Computed values

Crystal; System; Functional; Remark; Result
the reaction NHNH* → NHN* + H* on Ir(211); -; harmonic transition-state theory on RPBE//rev-vdW-DF2; -; "log10 of the forward rate constant in s⁻¹ (200 °C) 1.2; log10 of the forward rate constant in s⁻¹ (300 °C) 3.3; log10 of the forward rate constant in s⁻¹ (400 °C) 4.8; log10 of the backward rate constant in s⁻¹ (300 °C, per site at unit coverages) 0.7; log10 of the reaction probability per collision from the gas (300 °C) 0.0"
elementary step Mo(CO)4* → Mo(CO)3* + CO* over the Si termination of hexagonal MoSi2(10-11); -; harmonic transition-state theory on RPBE//rev-vdW-DF2; -; "log10 of the forward rate constant in s⁻¹ (200 °C) 12.1; log10 of the forward rate constant in s⁻¹ (300 °C) 12.4; log10 of the forward rate constant in s⁻¹ (400 °C) 12.6; log10 of the backward rate constant in s⁻¹ (300 °C, per site at unit coverages) 1.6"
reaction Rh(hfac)* + O* → Rh(CF3C(O)CC(CF3)O)* + OH* on Rh(211); hfac: hexafluoroacetylacetonate; harmonic transition-state theory on RPBE//rev-vdW-DF2; -; "log10 of the forward rate constant in s⁻¹ (200 °C, per site at unit coverages) -6.5; log10 of the forward rate constant in s⁻¹ (300 °C, per site at unit coverages) -3.0; log10 of the forward rate constant in s⁻¹ (400 °C, per site at unit coverages) -0.6; log10 of the backward rate constant in s⁻¹ (300 °C, per site at unit coverages) -5.2"
reaction Ti(C6H6)* → Ti* + C6H6* on Si-terminated C49-TiSi2(021) (axes a < c < b); -; harmonic transition-state theory on rev-vdW-DF2; "this method missed its lab check on barriers; only an estimate, as no saddle converged"; "log10 of the forward rate constant in s⁻¹ (200 °C) -9.8; log10 of the forward rate constant in s⁻¹ (300 °C) -5.6; log10 of the forward rate constant in s⁻¹ (400 °C) -2.7; log10 of the backward rate constant in s⁻¹ (300 °C, per site at unit coverages) 7.9"
Al(N(CH3)2)I* → AlI* + N(CH3)2* on the Al-terminated Al3Ta(110) surface; -; harmonic transition-state theory on rev-vdW-DF2; this method missed its lab check on barriers; "log10 of the forward rate constant in s⁻¹ (200 °C) 1.3; log10 of the forward rate constant in s⁻¹ (300 °C) 3.4; log10 of the forward rate constant in s⁻¹ (400 °C) 4.9"
decomposition of Nb(N(CH3)2)5* to Nb(N(CH3)2)4* and N(CH3)2* on the silicon-terminated (10-12) surface of NbSi2; -; harmonic transition-state theory on optB88-vdW//rev-vdW-DF2; "the same calculation in rev-vdW-DF2 missed its lab check on barriers; an earlier saddle may be higher"; "log10 of the forward rate constant in s⁻¹ (200 °C) 6.6; log10 of the forward rate constant in s⁻¹ (300 °C) 7.2; log10 of the forward rate constant in s⁻¹ (400 °C) 7.7; log10 of the backward rate constant in s⁻¹ (300 °C, per site at unit coverages) -7.5; log10 of the reaction probability per collision from the gas (300 °C) -1.3"
the reaction AlH(CH2CHCH2)* → Al(CH2CHCH2)* + H* on Al/Ir-terminated IrAl(110); -; harmonic transition-state theory on r²SCAN+rVV10//rev-vdW-DF2; the same calculation in rev-vdW-DF2 missed its lab check on barriers; "log10 of the forward rate constant in s⁻¹ (200 °C) 11.5; log10 of the forward rate constant in s⁻¹ (300 °C) 11.8; log10 of the forward rate constant in s⁻¹ (400 °C) 12.0; log10 of the backward rate constant in s⁻¹ (300 °C, per site at unit coverages) 10.2"
the reaction cyclo[C(CCH2)CHCH(O)CHCHCH]* + O* → cyclo[C(CCH)CHCH(O)CHCHCH]* + OH* on Mo(111); -; harmonic transition-state theory on rev-vdW-DF2; this method missed its lab check on barriers; "log10 of the forward rate constant in s⁻¹ (200 °C, per site at unit coverages) 4.3; log10 of the forward rate constant in s⁻¹ (300 °C, per site at unit coverages) 5.8; log10 of the forward rate constant in s⁻¹ (400 °C, per site at unit coverages) 6.9; log10 of the backward rate constant in s⁻¹ (300 °C, per site at unit coverages) 7.3"
reaction CN* → C* + N* on Ru/Si-terminated CsCl-type RuSi(110); -; harmonic transition-state theory on r²SCAN+rVV10//rev-vdW-DF2; the same calculation in rev-vdW-DF2 missed its lab check on barriers; "log10 of the forward rate constant in s⁻¹ (200 °C) -11.1; log10 of the forward rate constant in s⁻¹ (300 °C) -7.1; log10 of the forward rate constant in s⁻¹ (400 °C) -4.3; log10 of the backward rate constant in s⁻¹ (300 °C, per site at unit coverages) -4.1"
*Al(C2H5)3F + *RhF5 → *Al(C2H5)2F + *Rh(C2H5)F5 on the mixed Al/Rh-terminated RhAl(110) surface; -; harmonic transition-state theory on RPBE//rev-vdW-DF2; "a bond is so stretched that an adsorbate may be little more than its pieces; the barrier may be far too high, as the path may not begin at the reactant's lowest pose; the path may not begin at the reactant's pose; only an estimate, as no saddle converged; a reactant or product has no intact minimum"; "log10 of the forward rate constant in s⁻¹ (200 °C, per site at unit coverages) -4.8; log10 of the forward rate constant in s⁻¹ (300 °C, per site at unit coverages) -1.7; log10 of the forward rate constant in s⁻¹ (400 °C, per site at unit coverages) 0.6"
reaction of adsorbed H2O with adsorbed Cl to form adsorbed HCl and adsorbed OH on the Al-terminated (110) facet of Al3Ti; -; harmonic transition-state theory on RPBE//rev-vdW-DF2; a lower minimum lies just before the saddle; "log10 of the forward rate constant in s⁻¹ (200 °C, per site at unit coverages) 6.5; log10 of the forward rate constant in s⁻¹ (300 °C, per site at unit coverages) 7.4; log10 of the forward rate constant in s⁻¹ (400 °C, per site at unit coverages) 8.0"
*N(CH3)3 → *CH3N(CH2)CH3 + *H on the Al/Sc-terminated Al3Sc(111) facet; -; harmonic transition-state theory on optB88-vdW//rev-vdW-DF2; the same calculation in rev-vdW-DF2 missed its lab check on barriers; "log10 of the forward rate constant in s⁻¹ (200 °C) 1.1; log10 of the forward rate constant in s⁻¹ (300 °C) 3.2; log10 of the forward rate constant in s⁻¹ (400 °C) 4.7; log10 of the backward rate constant in s⁻¹ (300 °C, per site at unit coverages) 2.5; log10 of the reaction probability per collision from the gas (300 °C) -4.4"
reaction Ni(tmeda)Cl2* + Si* → Ni(tmeda)Cl* + SiCl* on Si-terminated NiSi2(111); tmeda: tetramethylethylenediamine; harmonic transition-state theory on optB88-vdW//rev-vdW-DF2; "the same calculation in rev-vdW-DF2 missed its lab check on barriers; further bonds break past the saddle"; "log10 of the forward rate constant in s⁻¹ (200 °C, per site at unit coverages) 5.0; log10 of the forward rate constant in s⁻¹ (300 °C, per site at unit coverages) 6.3; log10 of the forward rate constant in s⁻¹ (400 °C, per site at unit coverages) 7.3; log10 of the backward rate constant in s⁻¹ (300 °C, per site at unit coverages) -3.2"
CCC* dissociation into C2* and C* on the Ni/Si-terminated NiSi(111) surface; -; harmonic transition-state theory on r²SCAN+rVV10//rev-vdW-DF2; "the same calculation in rev-vdW-DF2 missed its lab check on barriers; a much lower path may exist"; "log10 of the forward rate constant in s⁻¹ (200 °C) -9.8; log10 of the forward rate constant in s⁻¹ (300 °C) -5.7; log10 of the forward rate constant in s⁻¹ (400 °C) -2.8"
CoH(PF3)2(a) → Co(PF3)2(a) + H(a) on the Si-terminated (111) face of CoSi2; -; harmonic transition-state theory on rev-vdW-DF2; this method missed its lab check on barriers; "log10 of the forward rate constant in s⁻¹ (200 °C) 12.1; log10 of the forward rate constant in s⁻¹ (300 °C) 12.3; log10 of the forward rate constant in s⁻¹ (400 °C) 12.4; log10 of the backward rate constant in s⁻¹ (300 °C, per site at unit coverages) 9.9"
SiC* dissociation to C* and Si* on RuAl(100) terminated by Al; -; harmonic transition-state theory on RPBE//rev-vdW-DF2; -; "log10 of the forward rate constant in s⁻¹ (200 °C) 5.5; log10 of the forward rate constant in s⁻¹ (300 °C) 6.8; log10 of the forward rate constant in s⁻¹ (400 °C) 7.8; log10 of the backward rate constant in s⁻¹ (300 °C, per site at unit coverages) 6.1"
the reaction Ru(dmbd)(CO)3* → Ru(CO)3* + dmbd* on Ru(0001) precovered with 7.5 O per nm²; 1.59 nm² cell, dmbd: 2,3-dimethylbutadiene; harmonic transition-state theory on rev-vdW-DF2; "this method missed its lab check on clean surfaces' barriers; an adsorbed state may be short-lived; a lower path may have been missed; only an estimate, as no saddle converged; may be too fast, as any rise to the separated fragments isn't counted"; "log10 of the forward rate constant in s⁻¹ (200 °C) -2.6; log10 of the forward rate constant in s⁻¹ (300 °C) 0.6; log10 of the forward rate constant in s⁻¹ (400 °C) 2.8"
dissociation of adsorbed SiClF into adsorbed SiF and an adsorbed Cl atom on Ni-terminated δ-Ni2Si(100) (axes b < a < c); -; harmonic transition-state theory on RPBE//rev-vdW-DF2; -; "log10 of the forward rate constant in s⁻¹ (200 °C) 10.9; log10 of the forward rate constant in s⁻¹ (300 °C) 11.2; log10 of the forward rate constant in s⁻¹ (400 °C) 11.4; log10 of the backward rate constant in s⁻¹ (300 °C, per site at unit coverages) 9.0"
bond scission in adsorbed AlH(N(CH3)3) yielding the adsorbates AlH and N(CH3)3 on the Pt(111) facet; -; harmonic transition-state theory on RPBE//rev-vdW-DF2; a pose with a barely broken bond is lower; "log10 of the forward rate constant in s⁻¹ (200 °C) 7.2; log10 of the forward rate constant in s⁻¹ (300 °C) 8.2; log10 of the forward rate constant in s⁻¹ (400 °C) 9.0"
cyclo[CH(SiH2)CHCHCHCH]* → cyclo[CH(SiH)CHCHCHCH]* + H* on the Si-terminated (10-12) surface of TaSi2; -; harmonic transition-state theory on r²SCAN+rVV10//rev-vdW-DF2; the same calculation in rev-vdW-DF2 missed its lab check on barriers; "log10 of the forward rate constant in s⁻¹ (200 °C) 5.6; log10 of the forward rate constant in s⁻¹ (300 °C) 6.9; log10 of the forward rate constant in s⁻¹ (400 °C) 7.9; log10 of the backward rate constant in s⁻¹ (300 °C, per site at unit coverages) 7.2"
reaction AlF* + H* → Al* + HF* on Al/Ni-terminated NiAl(110); -; harmonic transition-state theory on r²SCAN+rVV10//rev-vdW-DF2; "the same calculation in rev-vdW-DF2 missed its lab check on barriers; no saddle was found on the path"; "log10 of the forward rate constant in s⁻¹ (200 °C, per site at unit coverages) -15.4; log10 of the forward rate constant in s⁻¹ (300 °C, per site at unit coverages) -10.0; log10 of the forward rate constant in s⁻¹ (400 °C, per site at unit coverages) -6.3"
elementary step *Al(CH3CH(CH2)CH3)Cl → *Al(CH3CH(CH2)CH3) + *Cl on the Al termination of γ-TiAl(110); -; harmonic transition-state theory on optB88-vdW//rev-vdW-DF2; the same calculation in rev-vdW-DF2 missed its lab check on barriers; "log10 of the forward rate constant in s⁻¹ (200 °C) 10.8; log10 of the forward rate constant in s⁻¹ (300 °C) 11.1; log10 of the forward rate constant in s⁻¹ (400 °C) 11.3; log10 of the backward rate constant in s⁻¹ (300 °C, per site at unit coverages) 12.2"
SiH3F(a) → SiH2F(a) + H(a) on the Si-terminated (110) face of Mo3Si; -; harmonic transition-state theory on RPBE//rev-vdW-DF2; no saddle was found on the path; "log10 of the forward rate constant in s⁻¹ (200 °C) 9.4; log10 of the forward rate constant in s⁻¹ (300 °C) 10.1; log10 of the forward rate constant in s⁻¹ (400 °C) 10.6; log10 of the reaction probability per collision from the gas (300 °C) 0.0"
dissociation of adsorbed CH3CH2C into adsorbed CH3CHC and H on Ni(111); -; harmonic transition-state theory on r²SCAN+rVV10//rev-vdW-DF2; the same calculation in rev-vdW-DF2 missed its lab check on barriers; "log10 of the forward rate constant in s⁻¹ (200 °C) 6.4; log10 of the forward rate constant in s⁻¹ (300 °C) 7.5; log10 of the forward rate constant in s⁻¹ (400 °C) 8.3; log10 of the backward rate constant in s⁻¹ (300 °C, per site at unit coverages) 6.9"